Simulation summary

| Compound | Space group | System | Theory | Density of states within about 0.2 eV of the Fermi energy [states/eV per atom] |
|---|---|---|---|---|
| Nb7Cu | P4/mmm | on the lattice of Nb7Au | HSE | 0.726 |